compound & space group & case & method & result \\
\hline
Rh5InAl4 & P4/mmm & Zn substituting for Al (site 1 of 2), 1 in 16 & rev-vdW-DF2 & electronic density of states near the Fermi level (within about 0.4 eV) 0.257 states/eV per atom \\
Ni$_{13}$Cr$_2$ & P-1 & - & DFT-LDA & electronic density of states near the Fermi level (within about 0.4 eV) 1.563 states/eV per atom \\
Sc$_4$Sb$_3$Te & Cmmm & neutral Sb vacancy defect (site 1 of 2), 32-atom cell & WC & electronic density of states near the Fermi level (within about 0.4 eV) 0.453 states/eV per atom \\
TaW2 & I4/mmm & - & r²SCAN & electronic density of states near the Fermi level (within about 0.4 eV) 0.427 states/eV per atom \\
InAuPd$_2$ & P4/mmm & - & SCAN+rVV10 & electronic density of states near the Fermi level (within about 0.4 eV) 0.213 states/eV per atom \\
IrRh$_3$Ge$_4$ & Pm & neutral native Ir interstitial, 32-atom cell & HSE12s & electronic density of states near the Fermi level (within about 0.4 eV) 0.265 states/eV per atom \\
Ga$_9$Co$_2$Sr & P6/mmm & Pd substituting for Co, 1 in 4 & GGA-PBEsol & electronic density of states near the Fermi level (within about 0.4 eV) 0.291 states/eV per atom \\
Ir$_5$Fe & P4/mmm & - & GGA-PBEsol & electronic density of states near the Fermi level (within about 0.4 eV) 1.014 states/eV per atom; largest atomic spin magnetic moment 2.162 μB \\
Ti$_2$Hf$_4$CN$_5$ & P3m1 & neutral N on the C site, 48-atom cell & r2SCAN+SOC & electronic density of states near the Fermi level (within about 0.4 eV) 0.308 states/eV per atom \\
Sc10Ge3Te3 & P-62m & - & r²SCAN & electronic density of states near the Fermi level (within about 0.4 eV) 0.747 states/eV per atom \\
Pd13Al9 & P-3m1 & Au substituting for Pd (site 1 of 4), 1 in 26 & GGA-PBEsol & electronic density of states near the Fermi level (within about 0.4 eV) 0.303 states/eV per atom \\
Al$_5$Zn$_3$Sr$_2$ & P-4m2 & neutral Al on the Zn site (4-fold site), 30-atom cell & r²SCAN & electronic density of states near the Fermi level (within about 0.4 eV) 0.310 states/eV per atom \\
InSc$_4$C$_2$S & P-6m2 & Si substituting for In, 1 in 4 & r²SCAN & electronic density of states near the Fermi level (within about 0.4 eV) 0.266 states/eV per atom \\
Sn$_2$Si$_6$C$_7$Ge & Cm & - & WC & electronic density of states near the Fermi level (within about 0.4 eV) 0.073 states/eV per atom \\
β-MoGe$_2$ & - & Ta substituting for Ge, 1 in 18 & r2SCAN+SOC & electronic density of states near the Fermi level (within about 0.4 eV) 0.252 states/eV per atom \\
Pd$_6$Y$_2$B & Fm-3m & Co substituting for Pd, 1 in 24 & GGA-PBEsol & electronic density of states near the Fermi level (within about 0.4 eV) 0.406 states/eV per atom \\
GaZnAuTi & Pmmm & Ag substituting for Zn, 1 in 8 & r2SCAN+SOC & electronic density of states near the Fermi level (within about 0.4 eV) 0.585 states/eV per atom \\
Ag2Sn & P-62m & neutral Ag vacancy (13-fold site), 27-atom cell & DFT-LDA & electronic density of states near the Fermi level (within about 0.4 eV) 0.322 states/eV per atom \\
TiCuAl & I4mm & Ag substituting for Cu, 1 in 9 & r2SCAN+rVV10 & electronic density of states near the Fermi level (within about 0.4 eV) 0.642 states/eV per atom \\
enargite Cu$_3$AsS$_4$ & - & - & GGA-PBEsol & electronic density of states near the Fermi level (within about 0.4 eV) 0.209 states/eV per atom \\
Al$_4$RhTi$_7$C$_4$ & C2/m & close pair & HSE & electronic density of states near the Fermi level (within about 0.4 eV) 0.283 states/eV per atom \\
AuNb$_3$ & Pm-3n & Ca substituting for Nb, 1 in 24 & GGA-PBEsol & electronic density of states near the Fermi level (within about 0.4 eV) 1.078 states/eV per atom \\
Al$_{12}$CoFe & Amm2 & neutral Al vacancy defect (next to 9 Al and 2 Co), 28-atom cell & r²SCAN & electronic density of states near the Fermi level (within about 0.4 eV) 0.308 states/eV per atom \\
CuRuSrO$_5$ & C2/c & neutral Ru on the Cu site, 32-atom cell & GGA-PBEsol & electronic density of states near the Fermi level (within about 0.4 eV) 0.660 states/eV per atom \\